First-principles data

Formula & Symmetry & System & Functional & Remark & E_f [eV] \\
\hline
Al6Ni3Co2Ru & I4mm & neutral V_Al (site 2 of 3), relative to the pure elements, supercell of 24 atoms & rMS-RPBEl & doubtful: it includes the strain energy of another functional's geometry & 3.18 \\
Al2CoTeO8 & Cmmm & neutral Co_Al, relative to the pure elements, supercell of 24 atoms & HSE06 & doubtful & 4.91 \\
PtSn2TiSe8 & P1 & neutral Sn_Se (site 3 of 8), relative to the pure elements, supercell of 24 atoms & rVV10 & - & 0.38 \\
SnIn2Mg9 & P4/mmm & neutral In_i, relative to the pure elements, supercell of 24 atoms & GAM & doubtful & 2.84 \\
Al7Au & Fm-3m & neutral C_i, supercell of 64 atoms, under gold-rich conditions & PBEsol & doubtful & 1.07 \\
CuBa2F6 & Cmce & neutral V_F (5-fold site), relative to the pure elements, supercell of 36 atoms & r²SCAN+D3(BJ)-ATM & doubtful: it includes the strain energy of another functional's geometry & 4.15 \\
AgBa2 & P31m & neutral V_Ba (4-fold site), supercell of 27 atoms, under barium-rich conditions & r2SCAN & doubtful: it includes the strain energy of another functional's geometry & 0.23 \\
YSeF (yttrium selenide fluoride) & P4/nmm & neutral V_Se, relative to the pure elements, supercell of 24 atoms & r2SCAN & - & 4.39 \\
Cd5Mg3S6Se2 & Cm & neutral Li_i, relative to the pure elements, supercell of 32 atoms & MS2 & doubtful: it includes the strain energy of another functional's geometry & 0.48 \\
Ti3Ta2Zr3Si8 & Pm & neutral V_Ti (site 2 of 3), relative to the pure elements, supercell of 32 atoms & r2SCAN & - & 2.86 \\
LaSc3Al8 & P3m1 & neutral Sc vacancy (next to 12 Al, 1 La and 3 Sc), 36-atom cell, from the pure elements & r²SCAN+D3(BJ)-ATM & - & 2.93 \\
Ga2AlNP2 & Cm & neutral Ga vacancy (site 1 of 4), 36-atom cell, from the pure elements & HSE06 & doubtful: it includes the strain energy of another functional's geometry & 1.10 \\
Ga4Se3S & P-6m2 & neutral V_Se (site 3 of 3), relative to the pure elements, supercell of 48 atoms & r²SCAN+D3(BJ) & - & 3.11 \\
RuRh2 & P-3m1 & neutral N interstitial, 27-atom cell, Ru-rich & HSE06 & doubtful: it includes the strain energy of another functional's geometry & 1.02 \\
Nb2Sr3O7 & I4/mmm & neutral Nb_i, relative to the pure elements, supercell of 24 atoms & LDA & doubtful: it includes the strain energy of another functional's geometry & 8.46 \\
CaRa2SeO6 & Fm-3m & neutral V_O, relative to the pure elements, supercell of 40 atoms & LAK & doubtful: it includes the strain energy of another functional's geometry & 3.34 \\
AlInV4C2 & P-6m2 & neutral Al_V (site 2 of 2), relative to the pure elements, supercell of 32 atoms & r2SCAN & - & 1.37 \\
PbCoO6At & P312 & neutral F_i, relative to the pure elements, supercell of 27 atoms & r²SCAN+rVV10 & - & -0.72 \\
VB3 & R-3m & neutral v_B (4-fold site), supercell of 32 atoms, under vanadium-rich conditions & MACE-MPA-0 (machine-learned potential) & - & 0.65 \\
MgSc2Sn & P4/mmm & neutral B interstitial, 32-atom cell, from the pure elements & r2SCAN & - & 0.91 \\
Rb2CdPb & Cmcm & neutral Rb vacancy, 32-atom cell, from the pure elements & PBEsol & - & 1.07 \\
Mg5Au4Ge & P4/mmm & neutral Mg vacancy (site 3 of 3), 40-atom cell, from the pure elements & BEEF-vdW & doubtful: it includes the strain energy of another functional's geometry & 0.80 \\
Ba4Rh2AuZn & P-6m2 & neutral Zn-on-Au antisite, 32-atom cell, from the pure elements & r²SCAN+SOC & - & 0.19 \\
Y2La4O9 & Cm & neutral V_O (site 9 of 9), relative to the pure elements, supercell of 30 atoms & HSE06 & - & 6.23 \\
SnSiO4 & Cmmm & neutral F_i, relative to the pure elements, supercell of 24 atoms & PBEsol & - & 1.25 \\
Ti2Mg2SrO7 & Imm2 & neutral V_O (next to 1 Mg and 2 Ti), relative to the pure elements, supercell of 24 atoms & HSE06 & doubtful: it includes the strain energy of another functional's geometry & 6.01 \\
Al8ZnNi6 & R-3 & neutral O_i, relative to the pure elements, supercell of 60 atoms & r²SCAN+rVV10 & - & -1.99 \\
AgYS2 & C2/m & neutral V_Ag, relative to the pure elements, supercell of 32 atoms & r²SCAN+D3(BJ) & - & 1.26 \\
Zr3S4Te2 & P3m1 & neutral V_Zr (site 3 of 3), relative to the pure elements, supercell of 36 atoms & rev-vdW-DF2 & doubtful: it includes the strain energy of another functional's geometry & 4.75 \\
BiAuOS & Cmme & neutral H_i, relative to the pure elements, supercell of 32 atoms & HSE06 & doubtful: it includes the strain energy of another functional's geometry & 1.62 \\
AlRbC2O6 & R-3 & neutral V_Al, relative to the pure elements, supercell of 40 atoms & HSE06 & doubtful: it includes the strain energy of another functional's geometry & 14.23 \\
Bi2Ag2RbCs3 & Pm & neutral V_Bi (site 2 of 2), relative to the pure elements, supercell of 32 atoms & HSE06 & doubtful: it includes the strain energy of another functional's geometry & 2.62 \\